HISS predicts that GaZnAgTe3 (space group #20) has a theoretical HISS band gap of 1.73 eV and an offset of the lowest direct gap above the band gap calculated with HISS of 0.00 eV.
HISS predicts that zincblende MgSe has a theoretical HISS band gap of 4.14 eV and an offset of the lowest direct gap above the band gap calculated with HISS of 0.00 eV. As measured, MgSe (F-43m) has a band gap of 4.0 eV (zincblende).
HISS gives SrGeSe2 (space group #26) a theoretical HISS band gap of 1.34 eV and an offset of the lowest direct gap above the band gap calculated with HISS of 0.04 eV.
HISS gives GaInSe3 (space group #169) a theoretical HISS band gap of 2.67 eV and an offset of the lowest direct gap above the band gap calculated with HISS of 0.00 eV.
HISS gives Zn3Ba2As2O2 (space group #139) a theoretical HISS band gap of 1.30 eV and an offset of the lowest direct gap above the band gap calculated with HISS of 0.08 eV.